Calculated properties

compound, space group, functional, remark, result, experimental value
Fd-3m Si(111) on P63/mmc MoTe2(0001), -, r2SCAN+rVV10 with HSE06 band edges, -, hole barrier from Si into MoTe2 -0.0754 eV; electron barrier from MoTe2 into Si -0.168 eV, -
YAs on InGaAs2(110), -, r2SCAN with HSE06 band edges, this method failed a lab check: a barrier's change between two contacts on one III–V crystal; this method failed a lab check: a barrier's change between two nitrides or other such compounds on Si or Ge, n-type SBH 0.147 eV; p-type SBH 0.372 eV, -
Zr5Te4(100) [I4/m] on CdSe(110) [F-43m], -, r2SCAN+rVV10, -, minimum atom–atom distance between film and substrate 2.95 Å; interface dipole Δ -0.961 eV, -
amorphous Zr0.8Ca0.2O1.8 on GaN, -, r2SCAN with hybrid band edges, a learned potential made the glass; this method failed a lab check: barrier for electrons, electron tunneling barrier 1.53 eV, -
TiS2(0001) [P-3m1] on CdTe(111)B [F-43m], -, r2SCAN+rVV10 with HSE06 band edges, -, hole barrier from TiS2 into CdTe -0.456 eV; electron barrier from CdTe into TiS2 -1.13 eV, -
ScB12(110) [Fm-3m]/GeS(001) [Pnma], -, r2SCAN+rVV10 with HSE06 band edges, this method failed a lab check: a barrier's change between two metals on one substrate, n-type SBH 0.787 eV; p-type SBH 0.902 eV, -
"ScSi on Si(001), with segregated Te", -, r²SCAN, -, interfacial energy 1.03 J m⁻², -
Y2Zn5Si, Cmcm, r²SCAN, -, formation energy per atom -0.51 eV per atom, -
"MoO3(100) [Pnma] on KPrO2(0001) [R-3m], lattice match 2", -, r2SCAN+rVV10, -, work of separation 0.723 J m⁻²; minimum atom–atom distance between film and substrate 2.66 Å; interface dipole Δ 5.05 eV, -
Na(110) [Im-3m] on Ag3AsSe3(11-20) [R3c], -, r2SCAN+rVV10, -, minimum atom–atom distance between film and substrate 2.81 Å; interface dipole Δ -1.10 eV, -
YTe2, P4/nmm, r2SCAN+rVV10, -, G 28 GPa; E 73 GPa, -
C(0001) [P63/mmc]/Ga2O3(100) [C2/m], -, r2SCAN+rVV10 with HSE06 band edges, this method failed a lab check: a barrier's change between two metals on one substrate, n-type SBH 0.636 eV; p-type SBH 3.53 eV, "C on Ga2O3 (β): Schottky barrier for electrons 1.5 eV (single crystal, (-201) face, graphitic carbon contact, after annealing at 595 K in N2, I-V)"
monolayer MoSe2 on ZrSiSe, -, r2SCAN+rVV10 with HSE06 band edges, "this method failed a lab check: a barrier's change between two contacts, against spectra", n-type SBH 1.20 eV; p-type SBH 0.605 eV, -
RhGe contact on CdTe(110), -, r2SCAN with HSE06 band edges, this method failed a lab check: a barrier's change between two contacts on one III–V crystal; this method failed a lab check: a barrier's change between two nitrides or other such compounds on Si or Ge, n-type SBH 0.0812 eV; p-type SBH 1.16 eV, -
ZrO2(001) [P42/nmc] on Zr3GeO8(001) [I-42m], -, r2SCAN+rVV10 with HSE06 band edges, -, hole barrier from ZrO2 into Zr3GeO8 -0.0153 eV; electron barrier from Zr3GeO8 into ZrO2 -0.0382 eV, -
"Ho2O2Se(01-11) [P-3m1] on Si3N4(10-10) [P63/m], lattice match 2", -, r2SCAN+rVV10, -, work of separation 1.78 J m⁻²; minimum atom–atom distance between film and substrate 1.67 Å; interface dipole Δ -1.30 eV, -